Crystal  Symmetry  Theory  Result
Ag2ZnPdF6  P21/c  r2SCAN meta-GGA  bulk over shear modulus 4.02; longitudinal sound speed 3.81 km/s; transverse sound speed 1.65 km/s; mean sound speed 1.86 km/s; Debye temperature 233 K; minimum lattice thermal conductivity 0.70 W/(m K)
NiRh3Ge4  Pm  r2SCAN meta-GGA  elastic constant (C46) -3.2 GPa
Tb₂OS₂  No. 14  r2SCAN meta-GGA  elastic constant (C44) 51.5 GPa; elastic constant (C55) 39.7 GPa; elastic constant (C66) 58.7 GPa; elastic constant (C15) -12.4 GPa; elastic constant (C25) -2.2 GPa; elastic constant (C35) -6.3 GPa
Na3Th(CO3)4  R32  r2SCAN shifted to the HSE06 gap  refractive index at long wavelengths 1.72; electronic permittivity 2.95; refractive index at 589 nm 2.14; birefringence at long wavelengths 0.317; birefringence at 589 nm 0.903; onset of direct absorption at 1 per μm 2.06 eV
ZrCoGa  No. 189  r2SCAN meta-GGA  mean Bader charge (Zr) 1.50 e; mean Bader charge (Co) -0.55 e; mean Bader charge (Ga) -0.95 e
ZnHfTeO6  P-31c  r2SCAN meta-GGA  mean Bader charge (Zn) 1.46 e; mean Bader charge (Hf) 2.72 e; mean Bader charge (Te) 3.41 e; mean Bader charge (O) -1.27 e
C₉H₁₁BrN₂O₄  No. 4  r2SCAN+rVV10  electrons per atom (filled shells, N 2p) 2.9; band centre from the valence band top (filled shells, N 2p) -7.28 eV; electrons per atom (filled shells, Br 4p) 5.6; band centre from the valence band top (filled shells, Br 4p) -0.31 eV
BaSiSe3  C2/m  r2SCAN+rVV10  distance to the next valence band 0.05 eV
holmium tantalate  No. 13  r2SCAN meta-GGA  volume 12.1 Å³/atom
PdZn₁₅  No. 187  r2SCAN meta-GGA  unscreened plasma energy of free electrons 6.91 eV; least unscreened plasma energy over polarisations 6.86 eV; lowest plasmon 13.33 eV; plasmonic quality −ε1/ε2 at 633 nm 0.28; sunlight absorbed by an opaque piece 26 %; daylight through a 10 nm film 8 %
ZnSnBiSb  R3m  r2SCAN+rVV10  plasma frequency 2.02 eV; rms Fermi velocity 6.07 ×10⁵ m/s; resistivity times mean free path 76.5 ×10⁻¹⁶ Ω m²; lowest plasma frequency 1.93 eV; highest plasma frequency 2.06 eV; resistivity times mean free path along best axis 72.2 ×10⁻¹⁶ Ω m²
YAlGeO₅  No. 55  r2SCAN meta-GGA  gap slope with pressure 32.7 meV/GPa; calculated gap slope with log volume -6.40 eV; calculated least direct gap slope with log volume -6.40 eV; hydrostatic bulk modulus 196 GPa